Simulation summary

* Ag2ZnSiTeS3 in Cm: evGW0 from r2SCAN Eg^dir (evGW₀) 2.08 eV